Simulation summary

[HSE06] three-N-backbonded Si dangling bond plus SH near the interface between Si₃N₄ and the polar faces of GaN, Si₃N₄/GaN interface #2 (N-polar, (0001̄)), 1.0 Å on the amorphous Si₃N₄ side (remark: one site in one model; the site was built around H, so may be tight; a lower structure may be missing; the passivant also bonds to other atoms; the passivant doesn't stay bonded at the defect; the defect moves or rebonds away from this site; not checked against measurements): binding energy relative to an isolated SH radical (positive if bound), E_F at the middle of the GaN gap = 2.64 eV